N-decorated O vacancy near the interface of amorphous La<sub>2</sub>O<sub>3</sub> on amorphous SiO<sub>2</sub>, distance from interface 1 into the amorphous La<sub>2</sub>O<sub>3</sub>: 0.5 Å by DFT-HSE06 (remark: one site in one model; shallow levels aren't counted; includes a wider rearrangement of the stack; a more oxidized form may be more stable) -> stable charge with the Fermi level at the VBM of amorphous La2O3 3 e, stable charge with the Fermi level at the CBM of amorphous La2O3 -1 e